Q: What does DFT-PBEsol give for the band of the bend of OH bonded to Al and Hf (one mode per cell) at the reacting site after the step Hf-O-H* + AlMe3 → Hf-O-AlMe2* + CH4 (earlier: HfCl4 binds at O-H and loses Cl as HCl, then H2O replaces the grafted group's Cl with OH, releasing HCl (three times)) on α-cristobalite SiO2(101) slab bearing 4.9 single silanols (≡Si-OH) per square nanometer of surface (computational cell 1.6 nm² in area) (remark: not checked against measurements; the product may have lower forms)?
A: The IR intensity per cell with the field normal to the surface is 120 km/mol.

Q: What does r2SCAN+rVV10 give for the band of the symmetric stretch of H bonded to Ge and Si (one mode per cell) at the reacting site after the step Ge2H6(g) → Ge2H5* + H* (at the two atoms of one dimer (bare Ge and bare Ge)) on clean Si(001)-2×1 (2.4 nm² cell) (remark: not checked against measurements; the product may have lower forms)?
A: The IR intensity per cell with the field normal to the surface is 3.4 km/mol.

Q: What does DFT-PBEsol give for the band of the antisymmetric Si-N stretch of NH bonded to two Si (one mode per cell) at the reacting site after the step N-H* + SiCl4 → N-SiCl3* + HCl on β-Si3N4(0001) covered with NH2 (6.0 nm⁻²) and NH (6.0 nm⁻²) (computational cell 1.5 nm² in area) (remark: not checked against measurements; the product may have lower forms)?
A: The IR intensity per cell with the field normal to the surface is 94 km/mol.